Simulation summary

When an O atom (bonded to 1 In and 2 Ga; 3.32 Å from the defect) at an O vacancy holding two H (charge +2; as one H on metal and a hydroxyl; the missing O was bonded to 2 In and 1 Zn; nearest metals In at 2.0 Å, In at 2.3 Å, Zn at 2.7 Å, Ga at 3.4 Å and Ga at 3.6 Å) in amorphous InGaZnO4 is calculated with DFT (r2SCAN) (remark: such values missed their lab check; a learned potential made the glass; the structure isn't a minimum in HSE06), the oxygen-17 quadrupolar coupling C_Q is 5.80 MHz and the η (EFG) is 0.21.